B4CuScTi2 (Pmm2, orthorhombic) was studied in r²SCAN, where its shear modulus equals 134 GPa and its Young's modulus equals 322 GPa.